With r2SCAN, we obtain for cubic Na₂BiNbO₆ (space group Fm3̄m) a mean atomic volume of 13 Å^3/atom.
Calculations on rhombohedral CsCrS₂ (space group R3̄m) with PBEsol yield a mean atomic volume of 22 Å^3/atom.
With MACE-MPA-0+D3(BJ) (machine-learned potential), we obtain for tetragonal In₅P₂As₂Sb (space group I4̄m2) a mean atomic volume of 29 Å^3/atom.
Calculations on δ-Al₃Ni₂ with PBEsol yield a mean atomic volume of 13 Å^3/atom.